First-principles data

monoclinic Mg₃CdSn₂O₈ in C2/m; LDA; computed largest gap near E_F: 1.341 eV; computed HOMO-LUMO gap: 1.341 eV
rhombohedral Cs₂K₂ZnSb₂ in R3̄m, neutral Sb-site vacancy, 28-atom supercell; PBEsol+U (remark: doubtful: the moment doesn't fit the electron count, so bands are partly filled on this k-mesh); total magnetization of the cell: 0.750 μ_B; largest atomic spin magnetic moment: 0.009 μ_B
rhombohedral Zr₆TiC₇ in R3̄m, neutral C-site vacancy (site 3 of 4), 42-atom cell, μ_i = μ_i(pure element); SG4 (remark: doubtful: it includes the strain energy of another functional's geometry); ΔE_f: 0.76 eV
(110) tetragonal Pt₃Cu surface in P4/mmm, film 7.7 angstroms in thickness; HSE06 (remark: doubtful: it includes the strain energy of another functional's geometry); surface energy: 1.86 J m-2
monoclinic CaYIr₂Ga in C2, neutral antisite Ca on the Y sublattice, 35-atom cell, μ_i = μ_i(pure element); r²SCAN; ΔE_f: 0.78 eV
CrRh in P4/mmm, (110) surface, 9.2 Å film; v2-sregTM; near-Fermi-level density of states (DOS, window half-width ≈ 0.2 eV): 1.284 states/eV per atom; spin polarization ratio near the Fermi energy: 47.32 %; largest atomic spin magnetic moment: 3.426 μ_B
monoclinic Cd₃Zn₄S₇ in Cm; r²SCAN; a: 13.05 Å; length of lattice vector b: 3.933 Å; unit-cell edge length c: 12.00 Å
tetragonal Y₂HfP₃ in I4/mmm; rev-vdW-DF2; near-Fermi-level density of states (DOS, window half-width ≈ 0.4 eV): 0.272 states/eV per atom
monoclinic Cd₅S₂Se₃ in Cm; r²SCAN; formation energy: -0.77 eV atom⁻¹
ReOF₂, neutral F-site vacancy (site 2 of 2) in a sheet, 32-atom cell, μ_i = μ_i(pure element); BEEF-vdW (remark: doubtful: it includes the strain energy of another functional's geometry); ΔE_f: 3.42 eV
tetragonal Fe₃Co₃Pt₂Ni₂ in P4mm; HSE06; net magnetization: 1.77 μB/atom
(100) tetragonal MoPtNi₂ surface in I4/mmm, film 7.5 angstroms in thickness; LDA; near-Fermi-level density of states (DOS, window half-width ≈ 0.2 eV): 0.892 states/eV per atom